Computed values

* gas-phase reaction Pd(triaz)2 → Pd(triaz) + triaz, triaz: 1,3-diisopropyltriazenido: PBE0-D3(BJ) (remark: not checked against measurements) BDE at 298 K 306.3 kJ mol⁻¹, entropy of reaction, ΔS_rxn (T = 298 K, P = 1 bar) 243 J/(mol K)
* the gas-phase reaction Te(tBu)Cl → TeCl + tBu: r2SCAN-D4//PBE0-D3(BJ) (remark: spin-orbit coupling is treated only roughly) BDE at 298 K 177.7 kJ mol⁻¹
* gas-phase reaction SiH3(NSi2H6) → SiH3 + NSi2H6, NSi2H6: disilylamido: CCSD(T)//PBE0-D3(BJ) (remark: not checked against measurements) BDE at 298 K 458.7 kJ mol⁻¹
* the gas-phase reaction Hf(MeCp)2Me(OMe) → Hf(MeCp)2Me + OMe: ωB97M-V//PBE0-D3(BJ) (remark: not checked against measurements) BDE at 298 K 444.7 kJ mol⁻¹, reaction Gibbs energy, ΔrG, at T = 298 K and p = 1 bar 389 kJ mol⁻¹, reaction Gibbs energy, ΔrG, at T = 500 K and p = 1 bar 352 kJ mol⁻¹, reaction Gibbs energy, ΔrG, at T = 700 K and p = 1 bar 314 kJ mol⁻¹
* gas-phase reaction BCl3(NMe3) → BCl3 + NMe3: ωB97M(2)//PBE0-D3(BJ) (remark: this method missed its lab check) BDE at 298 K 135.9 kJ mol⁻¹
* gas-phase reaction Bi(iBu)3 → Bi(iBu)2 + iBu: PBE0-D3(BJ) (remark: not checked against measurements) BDE at 298 K 199.1 kJ mol⁻¹, entropy of reaction, ΔS_rxn (T = 298 K, P = 1 bar) 203 J/(mol K)
* gas-phase reaction Hf(MeCp)I3 → Hf(MeCp)I2 + I: PBE0-D3(BJ) (remark: not checked against measurements) BDE at 298 K 337.9 kJ mol⁻¹, entropy of reaction, ΔS_rxn (T = 298 K, P = 1 bar) 149 J/(mol K)
* gas-phase reaction SnH3(CF3) → SnH2(CF3) + H: PBE0-D3(BJ) BDE at 298 K 306.8 kJ mol⁻¹, entropy of reaction, ΔS_rxn (T = 298 K, P = 1 bar) 126 J/(mol K)